First-principles data

Compound & Space group & System & Method & Remark & Result \\
\hline
PbTe (lead monotelluride) & Cmcm, No. 63 & Bi dopant on a Te site, 1 in 16 & r²SCAN & - & theoretical gap between filled and empty levels 0.000 eV \\
Mg$_2$CdZn$_2$Se$_5$ & Imm2, No. 44 & Sb dopant on a Se site (next to 3 Mg and 1 Zn), 5% Sb & HSE06 & - & theoretical gap between filled and empty levels 1.107 eV; net spin moment of the cell 1 μB; largest spin moment on one atom 0.448 μB \\
Ba$_2$ZrTiN$_4$ & P4mm, No. 99 & O dopant on a N site (next to 1 Zr), 1 in 16 & HSE06 & - & theoretical gap between filled and empty levels 0.000 eV \\
Ti$_2$VO$_5$ & C2/c, No. 15 & neutral vacancy on the O sublattice (next to 3 Ti and 1 V), 32-atom cell & PBEsol & doubtful: it relaxed to a cell whose proportions differ from the given one's by over 8% & theoretical gap between filled and empty levels 0.000 eV \\
ZrPtSi & Pnma, No. 62 & - & HSE06 & - & theoretical gap between filled and empty levels 0.000 eV \\
hexagonal tungsten silicide & P6$_2$22, No. 180 & Sc dopant on a W site, 1 in 9 & r²SCAN & - & theoretical gap between filled and empty levels 0.000 eV \\
MnS$_2$ (manganese disulphide) & - & P dopant on a S site in a sheet, 1 in 24 & PBEsol & doubtful: the moment doesn't fit the electron count, so bands are partly filled on this k-mesh & theoretical gap between filled and empty levels 0.000 eV \\
TiS$_2$ (titanium disulphide) & I4$_1$/amd, No. 141 & Re dopant on a Ti site, 1 in 8 & HSE06 & doubtful: the moment doesn't fit the electron count, so bands are partly filled on this k-mesh & theoretical gap between filled and empty levels 0.000 eV; net spin moment of the cell 2.501 μB; largest spin moment on one atom 2.051 μB \\
MgB$_4$ (magnesium tetraboride) & Pnma, No. 62 & Sb dopant on a Mg site, 25% Sb & LDA & - & theoretical gap between filled and empty levels 0.000 eV \\
BaCu$_3$O$_4$ & Cmmm, No. 65 & - & LDA+U & - & theoretical gap between filled and empty levels 0.000 eV \\
In2Ga3As3Sb2 & Cm & Te substituting for As (site 1 of 3), 1 in 9 & GAM & - & theoretical gap between filled and empty levels 0.000 eV \\
2H-silver aluminium oxide & - & Nb dopant on an Al site, 1 in 8 & DSH & - & theoretical gap between filled and empty levels 1.688 eV \\
WMoSSe$_3$ & R3m, No. 160 & neutral vacancy on the W sublattice, 24-atom cell & rVV10 & doubtful: the moment doesn't fit the electron count, so bands are partly filled on this k-mesh & theoretical gap between filled and empty levels 0.000 eV \\
GeSi$_2$ & Pmna, No. 53 & neutral vacancy on the Si sublattice (next to 1 Ge and 3 Si), 24-atom cell & HSE06 & doubtful & theoretical gap between filled and empty levels 0.000 eV \\
KB2TaO6 & Pmn21 & P substituting for O (site 2 of 4), 1 in 24 & DD-r²SCANH & - & theoretical gap between filled and empty levels 3.381 eV; net spin moment of the cell 1 μB; largest spin moment on one atom 0.524 μB \\
Sn2Si2CGe3 & Cmm2 & neutral C vacancy (next to 4 Sn), 32-atom cell & optPBE-vdW & - & theoretical gap between filled and empty levels 0.000 eV \\
Ge$_2$SnF$_8$ & C2/m, No. 12 & O dopant on a F site (site 3 of 3), 1 in 24 & HSE06 & - & theoretical gap between filled and empty levels 2.146 eV; net spin moment of the cell 1 μB \\
LiCaUF8 & I-4, no. 82 & neutral He interstitial defect, 33 atoms per supercell & HSE06 & - & theoretical gap between filled and empty levels 3.439 eV; net spin moment of the cell 3 μB; largest spin moment on one atom 0.863 μB \\
SrSi2-type barium silicide & - & Sr dopant on a Ba site, 1 in 8 & SCAN & - & theoretical gap between filled and empty levels 0.171 eV \\
SrLaAgS$_2$Te & Cmcm, No. 63 & Bi dopant on a Te site, 25% Bi & HSE06 & - & theoretical gap between filled and empty levels 0.000 eV \\
Sn$_2$Ge$_2$S$_3$Se$_5$ & P3m1, No. 156 & - & optB88-vdW & - & theoretical gap between filled and empty levels 0.000 eV \\
Pt15SbS16 & C2 & - & N12 & - & theoretical gap between filled and empty levels 0.000 eV \\
KTeOF3 & P21 & Bi substituting for Te, 1 in 4 & HSE06 & - & theoretical gap between filled and empty levels 3.140 eV; net spin moment of the cell 1 μB; largest spin moment on one atom 0.898 μB \\
monoclinic CaGe$_2$O$_5$ & - & Na dopant on a Ca site, 1 in 4 & HISS & - & theoretical gap between filled and empty levels 3.507 eV; net spin moment of the cell 1 μB; largest spin moment on one atom 0.842 μB \\
ordered Sn$_{0.1875}$Si$_{0.8125}$ & Pm, No. 6 & - & r²SCAN & - & theoretical gap between filled and empty levels 0.114 eV \\
Ta$_3$Al$_2$C & P4$_1$32, No. 213 & Be dopant on an Al site, 1 in 8 & PBEsol & - & theoretical gap between filled and empty levels 0.000 eV \\
KP$_2$BiS$_6$ & P2$_1$, No. 4 & Br dopant on a S site (site 2 of 6), 1 in 24 & r²SCAN & - & theoretical gap between filled and empty levels 0.776 eV \\
LuGaB$_2$O$_5$N & P1, No. 1 & middle pair & HISS & - & theoretical gap between filled and empty levels 3.831 eV; net spin moment of the cell 2 μB; largest spin moment on one atom 0.525 μB \\
CdAs2 & I4122 & Mo substituting for Cd, 1 in 16 & SCAN+rVV10 & doubtful: the moment doesn't fit the electron count, so bands are partly filled on this k-mesh & theoretical gap between filled and empty levels 0.000 eV \\
Ta$_2$Nb$_4$As$_3$P$_3$ & C2, No. 5 & Si dopant on a P site (next to 3 Nb and 3 Ta), 1 in 9 & PBEsol & - & theoretical gap between filled and empty levels 0.000 eV \\
ordered GaTe$_{0.25}$Se$_{0.75}$ & Pmn2$_1$, No. 31 & - & rVV10 & - & theoretical gap between filled and empty levels 0.154 eV \\
In$_3$Ga$_3$AlSb$_7$ & Cm, No. 8 & neutral interstitial In, 42-atom cell & PBEsol & - & theoretical gap between filled and empty levels 0.000 eV \\